{"compound": "dried amorphous SiO2, with strained, exposed Si and 1.4 free OH per nm²", "system": "C atom (bonded to 2 H, C and Ru, and to Si of the surface) of intact adsorbed (2,4-dimethylpentadienyl)(ethylcyclopentadienyl)ruthenium, coverage 0.69 per nm²", "method": "r2SCAN on r2SCAN+rVV10 geometries", "remark": "one small patch, and a learned potential made the glass; the surface is metastable, as it has a lower form", "atoms-in-molecules (AIM) charge on C in the ground state [e]": -0.53, "Bader charge of C with the core hole (hole charge included) [e]": -1.33, "increase in the adsorbate's Bader electron population with the core hole (an overestimate of the charge transfer)": 0.15}
{"compound": "Ru(0001) with one hcp-bound O atom per four top-layer Ru atoms (2×2 periodicity)", "system": "C atom (bonded to 3 H and C; one of 3 alike) of intact adsorbed tBuOH, coverage 0.99 per nm²", "method": "r2SCAN on r2SCAN+rVV10 geometries", "atoms-in-molecules (AIM) charge on C in the ground state [e]": -0.01, "difference between the highest and lowest initial-state C 1s shifts of like atoms [eV]": 0.20}
{"compound": "4H-SiC", "system": "Zn_Si center, 4H polytype, charge -2, on the Si site with 4 C at 1.89 to 1.90 Å, atom: C with 3 Si at 1.82 Å and 1 Zn at 2.03 Å, 2.0 Å from the defect", "method": "DFT (r2SCAN)", "QTAIM atomic charge of C in the ground state [e]": -2.62, "shift in the QTAIM atomic charge of C from its value in the defect-free crystal [e]": 0.15}
{"compound": "bare (110)-oriented molybdenum surface", "system": "C atom (in C6H6N; bonded to H and 2 C, and to 2 Mo of the surface; one of 2 alike) of the adsorbed product of the step aniline → NHPh* + H* (aniline dissociates at a bond to H), coverage 0.89 per nm²", "method": "r2SCAN on r2SCAN+rVV10 geometries", "remark": "the product may have lower forms", "atoms-in-molecules (AIM) charge on C in the ground state [e]": -0.17, "Bader charge of C with the core hole (hole charge included) [e]": -1.25, "increase in the adsorbate's Bader electron population with the core hole (an overestimate of the charge transfer)": 0.82, "difference between the highest and lowest initial-state C 1s shifts of like atoms [eV]": 0.05}
{"compound": "hydroxylated (1̄11) face of monoclinic-phase HfO₂ bearing 2.3 terminal and 2.3 bridging OH groups per square nanometer", "system": "C atom (in C9H17HfN2O3; bonded to 2 H, N and O) of the adsorbed product of the step O-Hf(C5H5)(NMe2)2* + O3 → O-Hf(C5H5)(NMe2)(NMeCH2-OOOH)* (earlier: HfCp(NMe2)3 binds at O-H and loses NMe2 as HNMe2), coverage 0.76 per nm²", "method": "r2SCAN on r2SCAN+rVV10 geometries", "remark": "the product may have lower forms", "atoms-in-molecules (AIM) charge on C in the ground state [e]": 0.79, "Bader charge of C with the core hole (hole charge included) [e]": -0.30, "increase in the adsorbate's Bader electron population with the core hole (an overestimate of the charge transfer)": 0.17}
{"compound": "amorphous Al₂O₃ with 7.2 OH groups/nm²", "system": "C atom (in C12H33HfN4; bonded to 2 H, N and C; C-N 1.46 Å, C-C 1.53 Å; one of 3 alike) of reacted Hf(NEtMe)4 (turned into C12H33HfN4 (with H from the slab, on O)), coverage 0.45 per nm²", "method": "r2SCAN on r2SCAN+rVV10 geometries", "remark": "one small patch, and a learned potential made the glass; the surface is metastable, as it has a lower form; other products may be lower", "atoms-in-molecules (AIM) charge on C in the ground state [e]": 0.42, "Bader charge of C with the core hole (hole charge included) [e]": -0.74, "increase in the adsorbate's Bader electron population with the core hole (an overestimate of the charge transfer)": 0.07, "difference between the highest and lowest initial-state C 1s shifts of like atoms [eV]": 0.10}